Computed values

rutile SnO2 (space group P42/mnm), Mn on Sn's site, charge +1, spin 2, about C2v symmetry
functional: HSE06
total spin-up minus spin-down population of the Mn atoms: 2.96 electrons
total spin-up minus spin-down population of the O atoms: 1.03 electrons
total spin-up minus spin-down population of the Sn atoms: 0.01 electrons

gaseous Fe(cod), name: (1,5-cyclooctadiene)iron
functional: binary-encounter-Bethe (BEB) theory on G0W0 levels//ωB97X-D3(BJ)
remark: not checked against measurements; spin-contaminated
total electron ionization (EI) cross-section maximum: 27.6 Å²
electron ionization (EI) cross-section peak energy: 74 eV

amorphous form of In2O3, O atom (bonded to 4 In; 3.28 Å from the defect) at an O vacancy (charge 0; the missing O was bonded to 4 In; nearest metals In at 1.8 Å, In at 1.9 Å, In at 2.2 Å, In at 2.9 Å and In at 3.5 Å)
functional: r2SCAN
remark: such values missed their lab check; a learned potential made the glass; it may ionize in a larger cell
electric quadrupole coupling constant C_Q of the O-17 nucleus: 2.64 MHz
electric field gradient asymmetry parameter: 0.57

bare bixbyite Y2O3(111), top Y atom (originally bonded to 5 O) carrying 3 Cl and 2 py (the surface has 3 H on its O atoms; py = pyridine), 1.94 nm² cell
functional: r2SCAN+rVV10
remark: a state may be metastable
net Bader charge on the Y atom: 2.21 e
total Bader charge of the ligands: -2.41 e
Δz of the Y atom (positive outward): 1.01 Å
shortest Y–surface bond length: 2.17 Å
number of bonds still linking the Y atom to the surface: 3

bond cleavage in adsorbed CH3OH yielding CH3O* + H* on the Mo/Si termination of tetragonal MoSi2(110)
functional: r2SCAN+rVV10//rev-vdW-DF2
remark: the same calculation in rev-vdW-DF2 missed its lab check
forward activation barrier from the adsorbed reactant: 1.05 eV
transition-state energy relative to the gas-phase reactant: 0.10 eV

ZnO (space group P63mc) with 1.39% Mn occupancy of the Zn sites (5.9×10²⁰ Mn atoms per cm³), periodic array of neutral dopants, at the undoped r2SCAN lattice, no spin-orbit coupling
functional: TASK on r2SCAN geometries
remark: not checked against measurements
total spin moment per impurity: 5 μB
local magnetic moment of Mn: 4.55 μB
magnetic moment on the nearest neighbors of Mn: 0.10 μB

AlN(10-10) surface, no adsorbates or surface termination groups, reaction Ti(NMe2)4 → Ti(NMe2)3* + NMe2* (dissociative adsorption), 0.93 nm² cell
functional: rev-vdW-DF2//r2SCAN+rVV10
remark: not checked against measurements
adsorption energy before reaction (negative if bound): -4.17 eV
E(product) − E(separated reactants): -4.42 eV

hexagonal Al1 C1 Ta2 (space group P6_3/mmc, No. 194), K diffusion via vacancies, on Al's site, paired with a vacancy of Al
functional: r2SCAN
remark: not checked against measurements; activation energies built on it missed their lab check
migration energy in the (001) plane: 1.16 eV
peak energy of the highest impurity–vacancy exchange step, measured from the most strongly bound impurity–vacancy pair: 1.16 eV